{"compound": "Ca3 N1 Pt1", "space_group": "Cmcm, orthorhombic", "method": "r²SCAN+rVV10", "density [g/cm³]": 5.23, "energy above competing phases [meV/atom]": 70, "cohesive energy [eV/atom]": 4.38, "states at Fermi level [per eV per atom]": 0.39}
{"compound": "2H-molybdenum ditelluride", "space_group": "P6₃/mmc, hexagonal", "method": "r²SCAN+rVV10", "density [g/cm³]": 7.57, "energy above competing phases [meV/atom]": -79, "cohesive energy [eV/atom]": 3.98, "lab value": "density 7.7 g/cm³, cohesive energy 4.05 eV per atom (heats of formation)"}
{"compound": "tetradymite-type Bi₂Te₂Se", "method": "rVV10", "density [g/cm³]": 7.25, "lab value": "density 8.08 g/cm³ (kawazulite, calculated from X-ray cell)"}
{"compound": "CaSn2P2", "space_group": "R-3m", "method": "r2SCAN", "density [g/cm³]": 4.58, "energy above competing phases [meV/atom]": -17, "cohesive energy [eV/atom]": 3.67, "states at Fermi level [per eV per atom]": 0.07}
{"compound": "SrGa2Br6", "space_group": "Pnma", "method": "r2SCAN", "density [g/cm³]": 4.00, "energy above competing phases [meV/atom]": -8, "cohesive energy [eV/atom]": 3.12}
{"compound": "Zr2RuRhSb2", "space_group": "P-4m2", "method": "r2SCAN", "density [g/cm³]": 8.33, "energy above competing phases [meV/atom]": 31, "cohesive energy [eV/atom]": 5.60, "states at Fermi level [per eV per atom]": 0.90}
{"compound": "Rb3K8Ca2H7", "space_group": "I4/mmm", "method": "r2SCAN", "density [g/cm³]": 1.32, "energy above competing phases [meV/atom]": 32, "cohesive energy [eV/atom]": 1.74, "states at Fermi level [per eV per atom]": 0.32}
{"compound": "SnI₂·2H₂O", "space_group": "Fmm2, orthorhombic", "method": "rev-vdW-DF2", "density [g/cm³]": 3.86}
{"compound": "P2 Tc1 W1", "space_group": "P6̄m2, hexagonal", "method": "r2SCAN", "density [g/cm³]": 10.05, "energy above competing phases [meV/atom]": 50, "cohesive energy [eV/atom]": 5.73, "states at Fermi level [per eV per atom]": 0.39}
{"compound": "Ca2 Cu1 Li1 Sb4", "space_group": "P4̄m2, tetragonal", "method": "r²SCAN+rVV10", "density [g/cm³]": 5.48, "cohesive energy [eV/atom]": 3.32, "states at Fermi level [per eV per atom]": 0.443}
{"compound": "As1 N2 Sb1 Th2", "space_group": "P4̄m2, tetragonal", "method": "r²SCAN+rVV10", "density [g/cm³]": 8.61, "energy above competing phases [meV/atom]": -1, "cohesive energy [eV/atom]": 6.22, "states at Fermi level [per eV per atom]": 0.14}
{"compound": "Br1 Hg1 In1 Te2", "space_group": "Pmn2₁, orthorhombic", "method": "r²SCAN+rVV10", "density [g/cm³]": 6.05, "energy above competing phases [meV/atom]": 30, "cohesive energy [eV/atom]": 2.44}
{"compound": "As1 H1 Na4", "space_group": "I4₁/a, tetragonal", "method": "r2SCAN", "density [g/cm³]": 1.91, "energy above competing phases [meV/atom]": 66, "cohesive energy [eV/atom]": 1.98}
{"compound": "Ba1 In3", "space_group": "Pm3̄m, cubic", "method": "PBE", "density [g/cm³]": 6.29, "energy above competing phases [meV/atom]": 144, "cohesive energy [eV/atom]": 2.48, "states at Fermi level [per eV per atom]": 0.65}
{"compound": "magnesium selenate", "space_group": "Cmcm, orthorhombic", "method": "r²SCAN+rVV10", "density [g/cm³]": 3.90, "energy above competing phases [meV/atom]": -80, "cohesive energy [eV/atom]": 4.27}
{"compound": "In1 Pt1 Sn1", "space_group": "F4̄3m, cubic", "method": "r2SCAN", "density [g/cm³]": 10.72, "energy above competing phases [meV/atom]": -26, "cohesive energy [eV/atom]": 4.34, "states at Fermi level [per eV per atom]": 0.30}
{"compound": "PdPt2In6", "space_group": "P-3m1", "method": "r2SCAN", "density [g/cm³]": 10.01, "energy above competing phases [meV/atom]": 4, "cohesive energy [eV/atom]": 3.88, "states at Fermi level [per eV per atom]": 0.37}
{"compound": "calcium magnesium nitride", "space_group": "P3̄m1, trigonal", "method": "r2SCAN", "density [g/cm³]": 2.97, "energy above competing phases [meV/atom]": -48, "cohesive energy [eV/atom]": 4.00}
{"compound": "Al1 N5 Ti4", "space_group": "I4/mmm, tetragonal", "method": "r2SCAN", "density [g/cm³]": 5.16, "energy above competing phases [meV/atom]": 89, "cohesive energy [eV/atom]": 6.42, "states at Fermi level [per eV per atom]": 0.40}
{"compound": "Pt1 Si1 Zn1", "space_group": "Pnma, orthorhombic", "method": "r2SCAN", "density [g/cm³]": 10.84, "cohesive energy [eV/atom]": 4.24, "states at Fermi level [per eV per atom]": 0.331}
{"compound": "Hg2W2O7", "space_group": "P-1", "method": "r2SCAN", "density [g/cm³]": 8.06, "energy above competing phases [meV/atom]": 33, "cohesive energy [eV/atom]": 5.10}
{"compound": "As1 Fe1 Se1", "space_group": "P2₁/c, monoclinic", "method": "r2SCAN", "density [g/cm³]": 7.34, "cohesive energy [eV/atom]": 3.59, "lab value": "density 7.24 g/cm³ (arsenopyrite type, 298 K, X-ray density)"}
{"compound": "YAlO3", "space_group": "R-3c", "method": "r²SCAN+rVV10", "density [g/cm³]": 5.43, "energy above competing phases [meV/atom]": 25, "cohesive energy [eV/atom]": 7.01, "lab value": "YAlO3 (orthorhombic perovskite, Pnma): density 5.35 g/cm³"}
{"compound": "CsBSe2", "space_group": "P-6", "method": "r²SCAN+rVV10", "density [g/cm³]": 3.18, "energy above competing phases [meV/atom]": 74, "cohesive energy [eV/atom]": 3.86}